DFT results

According to DFT-r2SCAN, an O vacancy with added 2 H near the interface of amorphous La2O3 on amorphous SiO2 (1.6 Å into the amorphous SiO2 from interface 1) (remark: one site in one model; not checked against measurements) has an energy gained by binding 2 separate interstitial H atoms from 3.5 Å into a-SiO2 (positive if bound), E_F at the bottom of the a-La2O3 conduction band of 0.01 eV.